Calculated properties

PBEsol on HSE06 geometries run on α-Al2O3, Ga-Mg pair (Ga_{Al}–Mg_{Al}), charge +1, spin 1, about C1 symmetry, nucleus: O with 3 Al at 1.86 to 2.04 Å, 6.17 Å from the atom with the most spin finished: isotropic ¹⁷O hyperfine coupling a = -10.8 MHz, axial ¹⁷O hyperfine coupling b (A∥ = a + 2b) = -34.7 MHz, quadrupole coupling eQVzz/h of ¹⁷O = -6.88 MHz, net spin on the atom (in its Voronoi cell) = 0.445 electrons
r2SCAN on HSE06 geometries run on monoclinic HfO2 in P21/c, Y-Y pair (Y_{Hf}–Y_{Hf}), charge -1, spin 1/2, about C1 symmetry, nucleus: O with 3 Hf at 2.05 to 2.16 Å, 2.63 Å from the atom with the most spin (remark: a lower, rearranged state exists; in a test radical the isotropic part was over 25% off the all-electron value) finished: isotropic ¹⁷O hyperfine coupling a = -22.2 MHz, axial ¹⁷O hyperfine coupling b (A∥ = a + 2b) = -19.6 MHz
PBEsol on HSE06 geometries run on ordered Hf0.5Zr0.5O2 in Pc, Mg-vacancy pair (Mg_{Hf}–Vac_{O}), polar orthorhombic phase, Hf and Zr in alternate (001) planes, charge -1, spin 1/2, on the O site with 2 Hf and 1 Zr at a mean 2.11 Å, about C1 symmetry, nucleus: O with 1 Hf at 2.01 Å, 1 Zr at 2.10 Å and 1 Mg at 2.12 Å, 3.14 Å from the atom with the most spin finished: isotropic ¹⁷O hyperfine coupling a = -20.0 MHz, axial ¹⁷O hyperfine coupling b (A∥ = a + 2b) = -2.59 MHz, quadrupole coupling eQVzz/h of ¹⁷O = 0.72 MHz, net spin on the atom (in its Voronoi cell) = 0.038 electrons
r2SCAN on HSE06 geometries run on monoclinic ZrO2 in P21/c, Mo on Zr's site, charge 0, spin 1, about C1 symmetry, nucleus: O with 1 Mo at 2.02 Å and 2 Zr at 2.07 to 2.17 Å, 2.02 Å from the atom with the most spin (remark: in a test radical the isotropic part was over 25% off the all-electron value) finished: isotropic ¹⁷O hyperfine coupling a = -3.99 MHz, axial ¹⁷O hyperfine coupling b (A∥ = a + 2b) = -2.34 MHz